First-principles data

* chromium iron antimonide (CrFeSb4) [P2/m, #10]: PBEsol+DMFT maximum PM-phase persistent d-shell moment 3.466 Bohr magnetons, highest instantaneous on-site magnetic moment of the d electrons 3.687 Bohr magnetons
* intermetallic FeBi2(101) [I4/mcm, #140], 10.9 Å thin film: PBEsol+DMFT maximum PM-phase persistent d-shell moment 2.283 Bohr magnetons, highest instantaneous on-site magnetic moment of the d electrons 2.552 Bohr magnetons
* intermetallic CoAg [R-3m, #166]: PBEsol+DMFT maximum PM-phase persistent d-shell moment 1.475 Bohr magnetons, highest instantaneous on-site magnetic moment of the d electrons 1.813 Bohr magnetons
* Li2CuRhO4 [P2/m]: PBEsol+DMFT maximum PM-phase persistent d-shell moment 0.606 Bohr magnetons, highest instantaneous on-site magnetic moment of the d electrons 1.368 Bohr magnetons
* CoS2Te [R-3m, #166], neutral Co vacancy (VCo), 28-atom supercell: PBEsol+DMFT maximum PM-phase persistent d-shell moment 0.057 Bohr magnetons, highest instantaneous on-site magnetic moment of the d electrons 1.298 Bohr magnetons
* beta-BiFeO3(100), 8.3 Å thin film: PBEsol+DMFT (remark: not the ground state) maximum PM-phase persistent d-shell moment 4.722 Bohr magnetons, highest instantaneous on-site magnetic moment of the d electrons 4.748 Bohr magnetons
* intermetallic FeCo2Ni2 [R-3m, #166]: PBEsol+DMFT maximum PM-phase persistent d-shell moment 1.929 Bohr magnetons, highest instantaneous on-site magnetic moment of the d electrons 2.441 Bohr magnetons
* Ba2TiRuO6 [Cmmm]: PBEsol+DMFT maximum PM-phase persistent d-shell moment 1.294 Bohr magnetons, highest instantaneous on-site magnetic moment of the d electrons 1.886 Bohr magnetons
* As3PSi4Ta2V2 [I4mm, #107]: PBEsol+DMFT maximum PM-phase persistent d-shell moment 0.096 Bohr magnetons, highest instantaneous on-site magnetic moment of the d electrons 1.794 Bohr magnetons, m*/m_band 1.104
* CoAl5 [P-3m1], (10-10) surface, 12.1 Å film: PBEsol+DMFT maximum PM-phase persistent d-shell moment 0.458 Bohr magnetons, highest instantaneous on-site magnetic moment of the d electrons 1.426 Bohr magnetons, m*/m_band 1.312
* manganese oxide (MnO2), (001)-oriented film, thickness of about 10 Å, with substitution of the outermost O by Se: PBEsol+DMFT maximum PM-phase persistent d-shell moment 3.479 Bohr magnetons, highest instantaneous on-site magnetic moment of the d electrons 3.683 Bohr magnetons
* strontium lanthanum nickel oxide (SrLaNiO4) [Cmcm, #63], Ti-on-La substitution (TiLa), 1 in every 4 substituted: PBEsol+DMFT maximum PM-phase persistent d-shell moment 1.696 Bohr magnetons, highest instantaneous on-site magnetic moment of the d electrons 1.800 Bohr magnetons
* intermetallic Ti3FeIr2(110) [P4/mmm, #123], 4.1 Å thin film: PBEsol+DMFT maximum PM-phase persistent d-shell moment 1.459 Bohr magnetons, highest instantaneous on-site magnetic moment of the d electrons 2.188 Bohr magnetons, m*/m_band 1.907
* intermetallic Co2PtCu5 [Cmmm, #65], neutral antisite Pt on the Co sublattice (PtCo) (next to 2 Co, 8 Cu and 2 Pt), 32-atom supercell: PBEsol+DMFT maximum PM-phase persistent d-shell moment 1.658 Bohr magnetons, highest instantaneous on-site magnetic moment of the d electrons 1.848 Bohr magnetons
* chromium aluminum fluoride (CrAlF6) [P-31c, #163]: PBEsol+DMFT maximum PM-phase persistent d-shell moment 2.947 Bohr magnetons, highest instantaneous on-site magnetic moment of the d electrons 3.028 Bohr magnetons
* palladium copper antimonide (Pd5Cu2Sb) [I4/mmm, #139], (100) slab, 4.0 Å thin film: PBEsol+DMFT maximum PM-phase persistent d-shell moment 0.024 Bohr magnetons, highest instantaneous on-site magnetic moment of the d electrons 0.639 Bohr magnetons, m*/m_band 1.030
* manganese rhodium phosphide (MnRhP) [Pnma, #62], (001) slab, 3.5 Å thin film: PBEsol+DMFT maximum PM-phase persistent d-shell moment 3.742 Bohr magnetons, highest instantaneous on-site magnetic moment of the d electrons 3.854 Bohr magnetons
* β-Ni2O7P2: PBEsol+DMFT (remark: not the ground state) maximum PM-phase persistent d-shell moment 1.903 Bohr magnetons, highest instantaneous on-site magnetic moment of the d electrons 1.928 Bohr magnetons
* intermetallic TiTa3Co8 [P-4m2, #115]: PBEsol+DMFT maximum PM-phase persistent d-shell moment 0.284 Bohr magnetons, highest instantaneous on-site magnetic moment of the d electrons 1.620 Bohr magnetons
* m-LaO4V, H-on-O substitution (H_{O}) (site 1 of 4), 1 in every 16 substituted: PBEsol+DMFT maximum PM-phase persistent d-shell moment 0.983 Bohr magnetons, highest instantaneous on-site magnetic moment of the d electrons 1.646 Bohr magnetons
* Fe3SnGe [R-3m], (10-11) surface, 8.5 Å film: PBEsol+DMFT maximum PM-phase persistent d-shell moment 2.066 Bohr magnetons, highest instantaneous on-site magnetic moment of the d electrons 2.461 Bohr magnetons
* nickel platinum oxide (NiPtO3) [R-3, #148], (11-20) slab, 10.3 Å thin film: PBEsol+DMFT (remark: not the ground state) maximum PM-phase persistent d-shell moment 1.843 Bohr magnetons, highest instantaneous on-site magnetic moment of the d electrons 1.897 Bohr magnetons
* Pd2NiZn [P4/mmm]: PBEsol+DMFT maximum PM-phase persistent d-shell moment 0.882 Bohr magnetons, highest instantaneous on-site magnetic moment of the d electrons 1.040 Bohr magnetons
* Ti2MnFePt2Ga2 [P-4m2]: PBEsol+DMFT maximum PM-phase persistent d-shell moment 2.480 Bohr magnetons, highest instantaneous on-site magnetic moment of the d electrons 2.946 Bohr magnetons